Calculated properties

[MACE-MPA-0 (machine-learned potential)] BaPdCl4 (Pbcn), (010) surface, 12.4 Å film: γ_surf = 0.2 J/m²
[vdW-DF-cx] InAl₃P₂As₂ (112̄0) surface (R3m), 10.0 Å film (remark: doubtful: it includes the strain energy of another functional's geometry): γ_surf = 0.9 J/m²
[PET-OMat-S (machine-learned potential)] RhAu4 (I4/m), (100) surface, 9.5 Å film: γ_surf = 1.3 J/m²
[r2SCAN+D3(BJ)-ATM+SOC] TiNbMo (P3m1), (11-20) surface, 8.9 Å film (remark: doubtful: it includes the strain energy of another functional's geometry): γ_surf = 2.6 J/m²
[MACE-MPA-0 (machine-learned potential)] TiNb₃C₂P₂ (112̄0) surface (P3m1), 6.5 Å film: γ_surf = 2.1 J/m²
[mBEEF] AgGa₂Al₃ (0 1 0) surface (C2/m), 13.0 Å film (remark: doubtful: it includes the strain energy of another functional's geometry): γ_surf = 0.8 J/m²
[optB86b-vdW] rutile PbO₂ (1 1 0) surface, 10.6 Å film (remark: doubtful: it includes the strain energy of another functional's geometry): γ_surf = 1.0 J/m²
[LDA] CaLaAgTe₃ (0 1 0) surface (P2₁/m), 8.7 Å film (remark: doubtful: it includes the strain energy of another functional's geometry): γ_surf = 0.8 J/m²
[BEEF-vdW] PtIn₅ (1 0 0) surface (P2₁/m), 4.2 Å film (remark: doubtful: it includes the strain energy of another functional's geometry): γ_surf = 0.5 J/m²
[r2SCAN+SOC] Y₂ZnIn (1 1 0) surface (P4/mmm), 7.6 Å film: γ_surf = 1.1 J/m²
[LDA] Mg2AuAg (Fm-3m), (110) surface, 13.9 Å film (remark: doubtful: it includes the strain energy of another functional's geometry): γ_surf = 1.2 J/m²
[HSE06] HfZrPd4In2 (P-6m2), (11-20) surface, 6.7 Å film (remark: doubtful: it includes the strain energy of another functional's geometry): γ_surf = 1.5 J/m²
[r2SCAN+D4] CaF₂ (3 1 1) surface (Fm3̄m), 6.5 Å film: γ_surf = 1.1 J/m²; vs measured: CaF2 (Fm-3m): surface energy 0.45 J/m² (experimental)
[HSE06] V₄InGaC₂ (112̄0) surface (P6̄m2), 5.9 Å film (remark: doubtful: it includes the strain energy of another functional's geometry): γ_surf = 2.5 J/m²
[AM05] ordered Ga₀.₈Al₀.₂P (112̄0) surface (R3m), 7.7 Å film (remark: doubtful: it includes the strain energy of another functional's geometry): γ_surf = 0.8 J/m²
[HSE12s] Ti₃MoC₃ (0 0 1) surface (Cmcm), 8.6 Å film (remark: doubtful: it includes the strain energy of another functional's geometry): γ_surf = 1.9 J/m²
[rev-vdW-DF2] Rh₃Pt (0001) surface (P6₃/mmc), 8.8 Å film (remark: doubtful: it includes the strain energy of another functional's geometry): γ_surf = 2.2 J/m²
[PET-OMat-S (machine-learned potential)] SrMgAg (1 0 0) surface (P4/nmm), 4.5 Å film: γ_surf = 0.5 J/m²
[vdW-DF3-opt2] β-MoB (1 0 0) surface (Cmcm), 6.3 Å film (remark: doubtful: it includes the strain energy of another functional's geometry): γ_surf = 4.1 J/m²
[PBEsol] Cu₂Ge₃O₈ (1 1 0) surface (C2/m), 9.7 Å film (remark: not the ground state): γ_surf = 1.0 J/m²
[r2SCAN] CoPt6Ni5 (Cmmm), (010) surface, 11.4 Å film: γ_surf = 2.3 J/m²
[PBEsol] Mg₂ZnS₂Se (1 1 0) surface (Cmc2₁), 12.0 Å film: γ_surf = 0.5 J/m²
[PBEsol] Sr₂GaNbO₆ (1 0 0) surface (I4/m), 5.5 Å film: γ_surf = 1.0 J/m²
[LDA] Mg₂NiGa₃ (0 1 0) surface (Cmcm), 12.7 Å film (remark: doubtful: it includes the strain energy of another functional's geometry): γ_surf = 1.2 J/m²
[HISS] GaAl₂N₂P (112̄0) surface (P3m1), 10.0 Å film (remark: doubtful: it includes the strain energy of another functional's geometry): γ_surf = 0.6 J/m²
[PET-MAD-S 1.6 (machine-learned potential)] BaZn₂Al₅ (1 0 0) surface (Immm), 10.6 Å film: γ_surf = 0.7 J/m²
[PET-OMat-S (machine-learned potential)] Zr₆AlAs₂ (101̄0) surface (P6̄2m), 12.7 Å film: γ_surf = 1.4 J/m²
[PBEsol] LaZn₃Al (1 0 0) surface (I4mm), 6.5 Å film: γ_surf = 1.3 J/m²
[PBEsol] RbNaTlBi (112̄0) surface (R3m), 5.3 Å film: γ_surf = 0.2 J/m²
[MACE-MPA-0 (machine-learned potential)] HfZr₃VN₅ (1 1 0) surface (I4mm), 6.7 Å film (remark: not the ground state): γ_surf = 1.3 J/m²
[PBEsol] LaRhNiSi2 (P4/nmm), (100) surface, 8.2 Å film: γ_surf = 1.8 J/m²
[r2SCAN] Ti₂BN (0 0 1) surface (Cmcm), 6.0 Å film: γ_surf = 3.0 J/m²